| Compound | Symmetry | Case | Functional | Remark | Result |
|---|---|---|---|---|---|
| Al2C6Cl10N2Te4 | P-1 | - | r²SCAN+rVV10 | - | hole effective mass (harmonic mean over directions) 2.015 m0 |
| Ga2O5Si | Pnma | - | r2SCAN | - | hole effective mass (harmonic mean over directions) 2.983 m0 |
| AgBaBiS3 | P2_1/m | - | PBEsol | doubtful | hole effective mass (harmonic mean over directions) 1.410 m0 |
| CdI2-type S2Si | P-3m1 | sheared by +6.75% between the [0001] and [11-20] axes | rMS-RPBEl | - | hole effective mass (harmonic mean over directions) 0.553 m0 |
| Al2NP | Cm | - | r2SCAN | - | hole effective mass (harmonic mean over directions) 0.436 m0 |
| gamma-N4Si3 | Fd-3m | under uniaxial strain of +0.8% in the [110] direction | GFN1-xTB (tight binding) | - | hole effective mass (harmonic mean over directions) 0.955 m0; strain energy per atom 0.817 meV/atom; σ (uniaxial, tension positive) 3.610 GPa |
| HgNaSe | C2/m | - | r2SCAN | - | hole effective mass (harmonic mean over directions) 0.514 m0 |
| Pb3O2Br2 | C2/m | - | r2SCAN | - | hole effective mass (harmonic mean over directions) 0.714 m0 |
| Al3As3Ga2P2 | Cm | - | HLE17 | - | hole effective mass (harmonic mean over directions) 0.308 m0 |
| CsKSnF6 | P312 | - | r2SCAN | doubtful | hole effective mass (harmonic mean over directions) 4.039 m0 |
| Hg3PbS4 | P-43m | - | LDA | - | hole effective mass (harmonic mean over directions) 1.295 m0; Voigt–Reuss–Hill shear modulus 5.46 GPa; Young's modulus (Voigt–Reuss–Hill average) 15.91 GPa; second-order elastic constant C11 69.84 GPa; second-order elastic constant C12 58.61 GPa |
| CdPb2S2Se | C2/m | - | r²SCAN+SOC | - | hole effective mass (harmonic mean over directions) 0.225 m0 |
| C3I6 | P-1 | - | rVV10 | - | hole effective mass (harmonic mean over directions) 1.068 m0 |
| Pb2S4SnZn | Pm | at p = 2 GPa | r2SCAN | - | hole effective mass (harmonic mean over directions) 0.510 m0 |
| Mg3LuAl2N3O3 | C2/m | - | PBEsol | doubtful | hole effective mass (harmonic mean over directions) 0.447 m0 |
| HfO4Si | Cmmm | in the unit cell of TiSiO4 | AM05 | - | hole effective mass (harmonic mean over directions) 1.582 m0 |